Calculated properties

1. 4H-silicon carbide, carbon-site gadolinium, 4H, C(k) site, q = +2, 1 unpaired electron, off-center Gd, phonon-carrier scattering neglected, directionally averaged: PBEsol (partly with r2SCAN force constants) + T-matrix and Boltzmann transport (remark: the same calculation in r2SCAN missed its lab check on dopants that give free carriers; the defect's scattering is probably a little low; leaves out scattering by the defect's spin or reorientation; may not be converged in the phonon mesh; rough, as it's largely extrapolated to long waves; from a small supercell, whose images affect the defect strongly; rough, as its distortion may be an artifact of one k-point) lattice thermal conductivity at 300 K for a defect concentration of 1 × 10²¹ cm⁻³ 20.8 W m⁻¹ K⁻¹
2. Si3Ge (P-4m2) with Zn on 6.25% of the Ge sites (7.5×10²⁰ cm⁻³), ordered alloy, periodic array of neutral dopants, at the undoped r2SCAN lattice: r2SCAN (remark: the same calculation in HSE06 missed its lab check) relative SOC shift of the hole optical mass in the pristine crystal under equivalent rigid-band hole doping 2 %
3. OH on NH2-functionalized α-cristobalite SiO2(101) (4.9 NH2 per nm²), coverage 0.61 per nm², reacted: its O on 1 Si, H2N came loose from the slab, and in the surface 1 Si-N bond opened: RPBE-D3//r2SCAN+rVV10 (remark: not checked against measurements; the surface is metastable, as it has a lower form; other products may be lower) adsorption energy of the reacted state relative to the gas-phase molecule (negative if exothermic) -1.20 eV
4. monoclinic hafnium dioxide (P21/c, monoclinic), complex of hafnium-site lanthanum and hafnium-site niobium, charge +2, spin 1, about C1 symmetry, nucleus: Nb with 7 O at 1.87 to 2.27 Å, part of the defect, 7.77 Å from the atom with the most spin: r2SCAN on HSE06 geometries (remark: transition-metal guests' couplings missed their lab check; in a test radical the isotropic part was over 25% off the all-electron value) A_iso(⁹³Nb) -0.11 MHz, axial part (A∥ − A_iso)/2 of the niobium-93 hyperfine tensor 0.09 MHz